Simulation summary

Compound & Symmetry & System & Method & Remark & Result \\
\hline
Bi monomer on bare InP(110) & - & - & DFT (PBEsol) & the same calculation in r2SCAN+rVV10 missed its lab check on barriers & hopping diffusion barrier in the easiest direction 0.226 eV; hopping diffusion barrier in the second easiest direction 0.965 eV \\
precursor complex in the gas-phase ligand metathesis of ZrH3Cl with BH3 giving ZrH4 and BH2Cl & - & singlet & ωB97X-D3(BJ) & - & entropy at 298 K and 1 bar relative to the separated reactants -143.7 J/(mol K); Zr-B distance (additional bond between the two reactants) 2.27 Å; Zr-B Mayer bond order (additional bond between the two reactants) 0.56; Zr-H distance (additional bond between the two reactants) 2.09 Å; Zr-H Mayer bond order (additional bond between the two reactants) 0.26; H-B distance (additional bond between the two reactants) 1.26 Å \\
CH2CH2I adsorbed on Mo(110) precovered with 5.3 I per nm² & - & 1.12 nm² cell & r2SCAN+rVV10//rev-vdW-DF2 & the same calculation in rev-vdW-DF2 missed its lab check on clean surfaces; the layer rearranges into a higher form than its reference, and a lower one may exist; an adsorbed state may be short-lived & change in adsorption energy from the clean surface (positive if weaker) 0.66 eV \\
reactant-side complex in the gas-phase protolytic ligand exchange NbI5 + HN(CH3)2 → Nb(N(CH3)2)I4 + HI & - & singlet & ωB97X-D3(BJ) & - & Nb-I distance (bond that the reaction breaks) 2.69 Å; Nb-I Mayer bond order (bond that the reaction breaks) 1.19; H-N distance (bond that the reaction breaks) 1.02 Å; H-N Mayer bond order (bond that the reaction breaks) 0.93; Nb-N distance (bond that the reaction forms) 2.44 Å; Nb-N Mayer bond order (bond that the reaction forms) 0.37 \\
anatase TiO2 & I41/amd & interstitial Au, in the lowest form on its migration path & r2SCAN meta-GGA & not checked against measurements & lowest principal value of the elastic dipole (positive if it expands the crystal) (charge +3, Fermi level at the valence band top) 15.5 eV; middle principal value of the elastic dipole (positive if it expands the crystal) (charge +3, Fermi level at the valence band top) 22.4 eV; highest principal value of the elastic dipole (positive if it expands the crystal) (charge +3, Fermi level at the valence band top) 22.4 eV \\
isolated Ti adatom on Cu(111) under 3% biaxial tensile strain & - & - & RPBE & not checked against measurements & hopping diffusion barrier in the easiest direction 0.012 eV \\
gas-phase abstraction from TaCl5 by GeH3 to form TaCl4 and GeH3Cl & - & - & PW6B95-D3(BJ)//ωB97X-D3(BJ) & the same calculation in ωB97M-V missed its lab check on transition metals' reaction enthalpies; strong spin-orbit coupling is left out & reaction enthalpy at 298 K -54.9 kJ/mol \\
As-doped 2H-MoTe2 (P63/mmc) with 1% of Te sites substituted (2.6×10²⁰ cm⁻³) & - & bulk layered crystal, periodic array of neutral dopants, at the undoped r2SCAN+rVV10 lattice, no spin-orbit coupling & LAK on r2SCAN+rVV10 geometries & the same calculation in HSE06 missed its lab check & optical effective mass (undoped host with as many holes in rigid bands) 1.13 m_e; unscreened plasma energy (undoped host with as many holes in rigid bands) 0.562 eV \\
m-hafnium oxide & - & Ta_Hf-Sr_Hf complex, charge -2, spin 1/2, about C1 symmetry, nucleus: Ta with 7 O at 1.94 to 2.29 Å, part of the defect and with the most spin & HSE06 hybrid DFT & transition-metal guests' couplings missed their lab check; much of the isotropic part may be the PAW potential's error; the PAW potential made test molecules' isotropic parts too large; the orbital term is left out, and may be large; the isotropic part lacks core polarization; in a test radical the isotropic part was over 25% off the all-electron value & isotropic ¹⁸¹Ta hyperfine coupling a -458 MHz \\
β-gallium oxide & #12 & Ge_Ga-C_O complex, charge 0, at a 3-fold site of O and a 4-fold site of Ga, C1 symmetry, atom: the defect's C, with 1 Ge and 2 Ga as neighbours & r2SCAN meta-GGA & - & on-site force constant (stiffest axis, with all other atoms held) 33.1 eV/Å²; on-site force constant (middle axis, with all other atoms held) 29.3 eV/Å²; on-site force constant (softest axis, with all other atoms held) 5.68 eV/Å² \\
W2N (fcc metal with ordered N in half of its octahedral holes)(001) / hcp Ru(0001) junction & - & listed from the bottom up, matched at 5:15 surface cells, strained by up to 1.8%, each crystal's close-packed rows turned from the last one's by 4° & RPBE & the same calculation in r2SCAN missed its lab check; an idealized interface & work of adhesion (between the lower W2N and the upper Ru) 3.37 J/m² \\
O vacancy near the a-SiO2/monolayer-MoS2 interface & - & 6.5 Å into the amorphous SiO2 from interface 2, at a site bonded to 2 Si, Fermi level at the VBM of monolayer MoS2, against O2 molecules & HISS & one site in one model; not checked against measurements & formation energy (charge 0) 5.59 eV \\
diamond-cubic germanium & #227 & Bi_Ge-Bi_Ge complex, in its lowest form at each charge & r2SCAN meta-GGA & - & relaxation volume (charge 0) 33.1 Å³; slope of the formation energy with tensile biaxial strain in the (001) plane (charge 0) -193 meV/%; slope of the formation energy with tensile strain under uniaxial stress along [110] (charge 0, minimum over orientations) -108 meV/%; slope of the formation energy with tensile strain under uniaxial stress along [110] (charge 0, maximum over orientations) -81 meV/% \\
the reaction CH2C(C)O* → CH2CC* + O* on Al/Cu-terminated η2-CuAl(001) (axes b < c < a) & - & - & r2SCAN+rVV10//rev-vdW-DF2 & the same calculation in rev-vdW-DF2 missed its lab check; the surface itself rearranges & activation barrier from the adsorbed reactant 1.41 eV \\
dimerized Si(100)-(2×1) with one terminal Si-H bond per dimer atom & - & etch step (*Si)2(*SiH)SiH → the surface without it + SiH2(g) (SiH2 leaving, with its neighbour's H), 1.18 nm² cell & r2SCAN+rVV10 & the saddle covers only part of the step & change in the cell's outward dipole (at the transition state, from the surface before the step) 0.01 e Å; Hirshfeld charge of the reacting H atom (at the transition state) -0.06 e \\
Co at the Σ9 (221)[1-10] symmetric tilt grain boundary in fcc Ir & - & substituting for Ir, 2.25 solute atoms per nm² & PBEsol + Landauer transport & the same calculation in r2SCAN missed its lab check on pure metals' clean boundaries; the functionals differ widely on the added resistance; what a magnetic solute adds depends strongly on the functional; may not be converged & specific resistance of one spin channel alone (spin up) 1.46 fΩ m²; specific resistance of one spin channel alone (spin down) 1.29 fΩ m² \\
gaseous ScH(NEtMe)2 & - & name: bis(ethylmethylamido)hydridoscandium & binary-encounter-Bethe (BEB) theory on G0W0 levels//ωB97X-D3(BJ) & not checked against measurements & electron-impact ionization rate coefficient (Maxwellian electrons, kT = 2 eV) 1.2e-15 m³/s; electron-impact ionization rate coefficient (Maxwellian electrons, kT = 3 eV) 7.7e-15 m³/s; electron-impact ionization rate coefficient (Maxwellian electrons, kT = 5 eV) 4.4e-14 m³/s; electron-impact ionization rate coefficient (Maxwellian electrons, kT = 10 eV) 2.1e-13 m³/s \\
bare Ru(0001) surface & - & ordered monolayer of the carboxylic acid C12H22O2 (R-COOH → RCOO* + ½ H2, R = undec-10-enyl), 5.29 molecules per nm², 1 per cell & optB88-vdW on rev-vdW-DF2 geometries & this kind of calculation missed its lab check; such changes were mostly too negative; noisy by about 0.05 eV & change in work function on coating -1.47 eV \\
extra Sr atom in amorphous phosphosilicate with eight Si per P & - & charge 0, mean over cells' lowest sites & HSE06 on r2SCAN geometries & not checked against measurements; the glass is a bond-switching model & solution energy (against a free Sr atom) -3.58 eV \\
a-InGaZnO4 (6.9 OH/nm²) & - & reaction O-InEt2* + H2O → O-InEt(OH)* + C2H6 (co-reactant's ligand exchange; following O-H* + InEt3 → O-InEt2* + C2H6; the grafted In is bonded to two O of the surface), 1.16 nm² cell & HSE06-D3(BJ)//r2SCAN+rVV10 & r2SCAN+rVV10 missed its lab check on barriers; one patch of a glass that a learned potential made; other bonds change too; the barrier may be largely the molecule's release from another site & activation barrier (from the adsorbed state) 1.37 eV; transition-state energy (relative to the separated reactants) 0.57 eV; reverse barrier (from the adsorbed products) 1.39 eV \\
dissociation of adsorbed N(CH3)3 into CH3N(CH2)CH3* and H* on Al-terminated NiAl(100) & - & - & harmonic transition-state theory on optB88-vdW//rev-vdW-DF2 & the same calculation in rev-vdW-DF2 missed its lab check on barriers & log10 of the forward rate constant in s⁻¹ (200 °C) 2.0; log10 of the forward rate constant in s⁻¹ (300 °C) 3.8; log10 of the forward rate constant in s⁻¹ (400 °C) 5.1; log10 of the backward rate constant in s⁻¹ (300 °C, per site at unit coverages) -4.0; log10 of the reaction probability per collision from the gas (300 °C) -2.9 \\
amorphous indium gallium zinc oxide with an atomic ratio of In:Ga:Zn = 2:1:1 & - & O atom (bonded to 4 In; 3.72 Å from the defect) at interstitial H (charge +1; as a hydroxyl; nearest metals Zn at 2.5 Å, In at 2.5 Å, Ga at 2.7 Å, In at 2.7 Å and In at 2.9 Å) & r2SCAN meta-GGA & such values missed their lab check; a learned potential made the glass; includes a lasting rearrangement of the glass & quadrupole coupling C_Q of ¹⁷O -3.30 MHz; field-gradient asymmetry η 0.44 \\
amorphous In-Ga oxide (In:Ga = 1:1) & - & O atom (bonded to 2 In and 2 Ga; 2.72 Å from the defect) at interstitial H (charge -1; as a hydroxyl; nearest metals Ga at 2.3 Å, Ga at 2.6 Å, In at 2.6 Å, Ga at 2.7 Å and In at 2.7 Å) & HSE06 on r2SCAN geometries & such values missed their lab check; a learned potential made the glass; metals trap two of the electrons, and in HSE06 such forms are almost never as stable as charge +1; includes a lasting rearrangement of the glass & quadrupole coupling C_Q of ¹⁷O 3.23 MHz \\
(0001) surface of β-Si3N4 with 6.0 F/nm² and 6.0 NH/nm² & - & Al atom (bonded to 3 C, and to F of the surface) of intact adsorbed AlEt3, coverage 0.67 per nm² & r2SCAN ΔSCF on r2SCAN+rVV10 geometries & not checked against measurements; at best metastable, as a reacted form is lower & core-level Al 2p3/2 binding-energy shift (relative to Al bonded to 3 C in gaseous AlEt3) -1.23 eV; initial-state part of the Al 2p3/2 shift (relative to Al bonded to 3 C in gaseous AlEt3) -0.39 eV; final-state (screening) part of the Al 2p3/2 shift (relative to Al bonded to 3 C in gaseous AlEt3) -0.84 eV \\
In on Hf's site near the interface of amorphous HfO2 on amorphous In3GaZn2O8 & - & 0.7 Å into the amorphous HfO2 from interface 2, at a site bonded to 8 O & HISS & one site in one model; includes a wider rearrangement of the stack; involves a charge at which the stack's own anions bond to each other; the same calculation in HSE06 missed its lab check & effective correlation energy U (charge 0) -0.11 eV \\
interstitial B at the (112)[1-10] symmetric tilt grain boundary in C11b MoSi2 & - & 1.22 solute atoms per nm² & RPBE & not checked against measurements & segregation energy from the same sort of site in bulk MoSi2 (negative if bound) (most stable site) -1.37 eV \\
4H-SiC & P63mc & As on Si's site next to vanadium (V, which isn't a vacancy) on Si's site, 4H polytype, charge 0, spin 1, on the hexagonal site of Si and the quasi-cubic site of Si, about Cs symmetry, nucleus: Si with 4 C at 1.84 to 1.90 Å, 3.09 Å from the atom with the most spin, mean of 2 alike & HSE06 hybrid DFT & the isotropic part lacks core polarization & principal ²⁹Si hyperfine value (smallest in size) -13.4 MHz; principal ²⁹Si hyperfine value (middle in size) -13.6 MHz; principal ²⁹Si hyperfine value (largest in size) -16.0 MHz \\
reaction Al(dmap)(CH3)2* → Al(CH3)2* + dmap* on Ni(111) & - & dmap: 1-dimethylamino-2-propoxide & r2SCAN+rVV10//rev-vdW-DF2 & this method puts whole depositions too far uphill; a pose with a barely broken bond is lower & reaction energy (each species adsorbed separately) -0.28 eV \\
(0001)-oriented wurtzite-phase ZnO, surface-hydroxylated to 5.6 bridging OH groups/nm² & - & surface O atom (bonded to H and Zn; accepting an H bond from N, accepting an H bond from O; 0.6 Å above the adsorbate-free surface's top heavy atom; one of 2 alike) beside intact adsorbed NH3, coverage 0.92 per nm² & PBEsol ΔSCF on r2SCAN+rVV10 geometries & the slab has an unscreened polarization field; the slab's own field lowers the top's lines by roughly 0.2 eV against the substrate's; a bond of the surface opens & core-level O 1s binding energy (from the vacuum level of the adsorbate-free surface, calibrated to one measured line) 534.02 eV; core-level O 1s binding-energy shift (relative to the substrate's own line) 0.49 eV \\
distorted, bare (100) slab of cubic TaN & - & surface Ta atom (bonded to 5 N, and to Cl of the adsorbate; 0.6 Å below the adsorbate-free surface's top heavy atom; one of 3 alike) beside reacted InCl3 (split into Cl2In (on Ta) and Cl (on Ta)), coverage 0.65 per nm² & r2SCAN on r2SCAN+rVV10 geometries & the thin slab distorts; the surface is metastable, as it has a lower form; other products may be lower & Bader charge of Ta (ground state) 1.97 e; Bader charge of Ta (with the core hole, counting its charge) 1.46 e; range of the initial-state Ta 4f7/2 shifts over the like atoms (highest less lowest) 0.12 eV \\
bond scission of adsorbed CH2CCH(CH2)O that gives CH2CH(O)CCH* and H* on rhodium (100) & - & - & harmonic transition-state theory on r2SCAN+rVV10//rev-vdW-DF2 & the same calculation in rev-vdW-DF2 missed its lab check on barriers & log10 of the forward rate constant in s⁻¹ (200 °C) 11.2; log10 of the forward rate constant in s⁻¹ (300 °C) 11.5; log10 of the forward rate constant in s⁻¹ (400 °C) 11.8; log10 of the backward rate constant in s⁻¹ (300 °C, per site at unit coverages) 6.6 \\
α-Al2O3(0001) (hydroxylated, bridging OH: 15.3 nm⁻²) & - & band of the bend of OH bonded to two Al and Hf (mixed with the bend of OH bonded to two Al; the lower in wavenumber of 2 such; 2 modes per cell) at the reacting site before the step O-H* + (O)2HfCl2* → (O)3HfCl* + HCl (earlier: HfCl4 binds at O-H and loses Cl as HCl, then the grafted group loses Cl as HCl to another O-H), 1.4 nm² cell & r2SCAN+rVV10 & such values missed their lab check in r2SCAN+rVV10 & harmonic wavenumber of the band's lowest mode 747 cm-1; harmonic wavenumber of the band's highest mode 752 cm-1 \\